DFT results

formula & symmetry & method & result \\
\hline
Nb$_2$FeNiSn$_2$ & I$\bar{4}$2d, #122 & DFT (PBEsol) & second-order elastic constant C$_{13}$ 98.96 GPa; second-order elastic constant C$_{33}$ 304.7 GPa; second-order elastic constant C$_{44}$ 69.28 GPa; Poisson's ratio (Hill) 0.293; isotropic aggregate V$_P$ 5.634 km/s; polycrystalline shear wave velocity 3.047 km/s \\
HgInGaTe4 & I-4 & DFT (r2SCAN) & second-order elastic constant C$_{13}$ 21.19 GPa; second-order elastic constant C$_{33}$ 41.75 GPa; second-order elastic constant C$_{44}$ 21.28 GPa; Poisson's ratio (Hill) 0.259; isotropic aggregate V$_P$ 2.839 km/s; polycrystalline shear wave velocity 1.620 km/s \\
Ti$_2$MoGa & P4/mmm, #123 & DFT (PBEsol) & second-order elastic constant C$_{13}$ 104.7 GPa; second-order elastic constant C$_{33}$ 229.5 GPa; second-order elastic constant C$_{44}$ 54.08 GPa; free-carrier plasma energy averaged over all directions 4.233 eV; ω$_p$ (basal plane) 4.560 eV; Drude ħω_p (c-axis component) 3.487 eV \\
MgZnHg$_2$S$_4$ & I$\bar{4}$2m, #121 & HISS & second-order elastic constant C$_{13}$ 59.20 GPa; second-order elastic constant C$_{33}$ 83.15 GPa; second-order elastic constant C$_{44}$ 33.05 GPa; Poisson's ratio (Hill) 0.349; isotropic aggregate V$_P$ 4.215 km/s; polycrystalline shear wave velocity 2.032 km/s \\
Al2CO & P-4m2 & DFT (PBEsol) & second-order elastic constant C$_{13}$ 123.5 GPa; second-order elastic constant C$_{33}$ 161.6 GPa; second-order elastic constant C$_{44}$ 133.0 GPa; Poisson's ratio (Hill) 0.253; isotropic aggregate V$_P$ 9.549 km/s; polycrystalline shear wave velocity 5.488 km/s \\
FrLi$_3$S$_2$ & P$\bar{3}$m1, #164 & BLYP+D4+SOC & second-order elastic constant C$_{13}$ 6.31 GPa; second-order elastic constant C$_{33}$ 8.06 GPa; second-order elastic constant C$_{44}$ 6.21 GPa; Poisson's ratio (Hill) 0.284; isotropic aggregate V$_P$ 2.312 km/s; polycrystalline shear wave velocity 1.270 km/s \\
TaVNbRu & P4mm & hybrid DFT (HSE06) & second-order elastic constant C$_{13}$ 155.0 GPa; second-order elastic constant C$_{33}$ 363.9 GPa; second-order elastic constant C$_{44}$ 80.90 GPa; Poisson's ratio (Hill) 0.331; isotropic aggregate V$_P$ 5.567 km/s; polycrystalline shear wave velocity 2.798 km/s \\
Lu3Y2GaN6 & P-6m2 & DFT (PBEsol) & second-order elastic constant C$_{13}$ 81.94 GPa; second-order elastic constant C$_{33}$ 304.4 GPa; second-order elastic constant C$_{44}$ 103.0 GPa; Poisson's ratio (Hill) 0.337 \\
ScTaO4 & I-4m2 & DFT (PBEsol) & second-order elastic constant C$_{13}$ 123.9 GPa; second-order elastic constant C$_{33}$ 188.8 GPa; second-order elastic constant C$_{44}$ 32.40 GPa; Poisson's ratio (Hill) 0.358; isotropic aggregate V$_P$ 6.407 km/s; polycrystalline shear wave velocity 3.010 km/s \\
Na$_3$ClBr$_2$ & P$\bar{3}$m1, #164 & PBEsol+SOC & second-order elastic constant C$_{13}$ 15.95 GPa; second-order elastic constant C$_{33}$ 36.10 GPa; second-order elastic constant C$_{44}$ 15.94 GPa; Poisson's ratio (Hill) 0.260; isotropic aggregate V$_P$ 3.676 km/s; polycrystalline shear wave velocity 2.094 km/s \\
Cs$_3$AuSeS & R3c, #161 & DFT (PBEsol) & second-order elastic constant C$_{13}$ 12.41 GPa; second-order elastic constant C$_{33}$ 25.95 GPa; second-order elastic constant C$_{44}$ 5.11 GPa; Poisson's ratio (Hill) 0.353; isotropic aggregate V$_P$ 2.220 km/s; polycrystalline shear wave velocity 1.058 km/s \\
ordered Mg$_{0.5}$Zn$_{0.5}$Lu & P4/mmm, #123 & hybrid DFT (HSE06) & second-order elastic constant C$_{13}$ 48.02 GPa; second-order elastic constant C$_{33}$ 53.04 GPa; second-order elastic constant C$_{44}$ 55.96 GPa; Poisson's ratio (Hill) 0.291; isotropic aggregate V$_P$ 3.352 km/s; polycrystalline shear wave velocity 1.821 km/s \\
MgY$_2$Li & P4mm, #99 & DFT (PBEsol) & second-order elastic constant C$_{13}$ 29.38 GPa; second-order elastic constant C$_{33}$ 48.94 GPa; second-order elastic constant C$_{44}$ 19.29 GPa; free-carrier plasma energy averaged over all directions 3.142 eV; ω$_p$ (basal plane) 3.339 eV; Drude ħω_p (c-axis component) 2.705 eV \\
Pb6SSeTe4 & P3m1 & r2SCAN+rVV10 & second-order elastic constant C$_{13}$ 37.40 GPa; second-order elastic constant C$_{33}$ 68.83 GPa; second-order elastic constant C$_{44}$ 45.77 GPa; Poisson's ratio (Hill) 0.257 \\
Sc$_2$GaAlN$_4$ & P3m1, #156 & LDA+SOC & second-order elastic constant C$_{13}$ 133.2 GPa; second-order elastic constant C$_{33}$ 225.9 GPa; second-order elastic constant C$_{44}$ 58.92 GPa; Poisson's ratio (Hill) 0.335; isotropic aggregate V$_P$ 7.921 km/s; polycrystalline shear wave velocity 3.948 km/s \\
GaAl$_2$B$_2$P$_5$ & R3m, #160 & DFT (PBEsol) & second-order elastic constant C$_{13}$ 53.39 GPa; second-order elastic constant C$_{33}$ 252.1 GPa; second-order elastic constant C$_{44}$ 50.77 GPa; Poisson's ratio (Hill) 0.251; hardness (Vickers, empirical estimate) 9.344 GPa; isotropic aggregate V$_P$ 7.893 km/s \\